First-principles data

formula, symmetry, case, method, azimuthally averaged tensile surface stress [N/m]
ZrCl₄ (zirconium tetrachloride), "P2/c, #13", "(100) facet, top layer Cl, then Cl and Zr", r2SCAN+rVV10, 0.0